tetragonal Sc3Rh2Al in P4/mmm, (110)-oriented surface, slab thickness = 9.1 Å
functional: PBEsol
remark: doubtful
DOS within ~0.2 eV of EF: 0.706 states/eV per atom

SrLaCu2As2 in P-3m1, (11-20) surface, 6.2 Å film
functional: SG4
DOS within ~0.2 eV of EF: 0.491 states/eV per atom

PtCu3 in P63/mmc, (0001) surface, 4.2 Å film
functional: r2SCAN
remark: doubtful
DOS within ~0.2 eV of EF: 0.430 states/eV per atom

Ru4PdSi5 in P4/mmm, (110) surface, 8.3 Å film
functional: HISS
DOS within ~0.2 eV of EF: 0.289 states/eV per atom

ScZrTe in P4/nmm
functional: vdW-DF
DOS within ~0.2 eV of EF: 0.711 states/eV per atom

ZrRhAs in P-62m, (10-10) surface, 5.7 Å film
functional: HSEsol
remark: doubtful: the cells may differ in a second way, such as a distortion that only some of them made, so their differences needn't come from the stated change
DOS within ~0.2 eV of EF: 0.620 states/eV per atom

monoclinic ZrTiGeSi3 in C2, (100)-oriented surface, slab thickness = 8.7 Å
functional: PBEsol
DOS within ~0.2 eV of EF: 0.492 states/eV per atom

L21 TiPd2In, (110)-oriented surface, slab thickness = 4.5 Å
functional: PBEsol
DOS within ~0.2 eV of EF: 1.106 states/eV per atom